Within r²SCAN on r²SCAN+rVV10 geometries, the reaction Ge-Ge + H2 → Ge-H + H-Ge of one molecule with one Ge-Ge bond in amorphous phase of GeSe (at one 2.7 Å bond picked for a low transition state, with the attacked Ge bonded to 3 Se and 1 Ge, and the leaving Ge to 2 Se and 2 Ge at angles of 101°, 113° and 127° to the bond) (remark: barely checked against measurements; a learned potential made the glass; other bonds change too; probably about 0.2 eV too low, to judge by coupled cluster on molecules) is found to have a TS energy (relative to the isolated molecule and bare glass) of 0.96 eV and an activation energy E_a from the lowest-energy pre-reaction state at the bond of 0.41 eV.